Simulation summary

Compound & Case & Functional & Remark & C_Q(¹⁷O) [MHz] \\
\hline
amorphous In-Ga-Zn-O (In:Ga:Zn = 10:1:1) & O atom (bonded to 4 In; 2.88 Å from the defect) at an O vacancy (charge +2; the missing O was bonded to 2 In and 2 Zn; nearest metals Zn at 2.2 Å, In at 2.3 Å, In at 2.5 Å, Zn at 2.5 Å and In at 3.4 Å) & LAK on r2SCAN geometries & such values missed their lab check; a learned potential made the glass & 1.97 \\
amorphous Ga-Zn mixed oxide with a molar Ga-to-Zn ratio of 2:1 & O atom (bonded to 2 Ga and 1 Zn at 1.82 to 1.99 Å) (the higher in coupling of 2 such), defect-free, quenched sample 6 & r2SCAN with semicore states & such values missed their lab check; a learned potential made the glass & 5.52 \\
amorphous Ga-Zn mixed oxide with a molar Ga-to-Zn ratio of 1:1 & O atom (bonded to 2 Ga and 1 Zn; 3.55 Å from the defect) at an O vacancy holding one H (charge -1; as H on metal; the missing O was bonded to 2 Ga and 1 Zn; nearest metals Ga at 1.9 Å, Zn at 2.1 Å, Ga at 2.6 Å, Zn at 3.0 Å and Zn at 3.1 Å) & HSE06 on r2SCAN geometries & such values missed their lab check; a learned potential made the glass; metals trap two of the electrons & 5.30 \\
amorphous In-Ga mixed oxide with a molar In-to-Ga ratio of 2:1 & O atom (bonded to 4 In; 2.80 Å from the defect) at an O vacancy (charge +2; the missing O was bonded to 3 In and 1 Ga; nearest metals In at 2.3 Å, Ga at 2.4 Å, In at 2.5 Å, In at 3.2 Å and Ga at 3.5 Å) & HSE06 on r2SCAN geometries & such values missed their lab check; a learned potential made the glass & -3.78 \\
amorphous Ga-Zn mixed oxide with a molar Ga-to-Zn ratio of 5:1 & O atom (bonded to 2 Ga and 1 Zn; 3.48 Å from the defect) at an O vacancy (charge 0; the missing O was bonded to 3 Ga and 1 Zn; nearest metals Ga at 1.6 Å, Ga at 1.8 Å, Ga at 2.1 Å, Zn at 2.7 Å and Ga at 3.5 Å) & HSE06 on r2SCAN geometries & such values missed their lab check; a learned potential made the glass & 6.39 \\
amorphous In-Ga-Zn oxide (In:Ga:Zn = 1:3:6) & O atom (bonded to 2 Ga and 2 Zn at 1.86 to 2.10 Å), defect-free, quenched sample 8 & r2SCAN with semicore states & such values missed their lab check; a learned potential made the glass & 2.52 \\
InGaZnO$_4$ in a low-density amorphous state at 5.24 g/cm³ & O atom (bonded to 2 In and 1 Ga; 3.15 Å from the defect) at an O vacancy (charge +2; the missing O was bonded to 1 In and 2 Ga; nearest metals Ga at 2.0 Å, In at 2.6 Å, Zn at 2.8 Å, Ga at 2.8 Å and Ga at 3.2 Å) & LAK on r2SCAN geometries & such values missed their lab check; a learned potential made the glass; includes a lasting rearrangement of the glass & 3.93 \\
amorphous In-Zn mixed oxide with a molar In-to-Zn ratio of 1:3 & O atom (bonded to 4 Zn; 2.81 Å from the defect) at an O vacancy with one H 2.5 Å away (charge -1; as H on metal; the missing O was bonded to 1 In and 3 Zn; the metals nearest to the vacant site are Zn at 1.5 Å, Zn at 1.7 Å, In at 2.1 Å, Zn at 2.1 Å and Zn at 3.1 Å) & HSE06 on r2SCAN geometries & such values missed their lab check; a learned potential made the glass; it may ionize in a larger cell; metals trap two of the electrons, and in HSE06 such forms are almost never as stable as charge +1 & 2.72 \\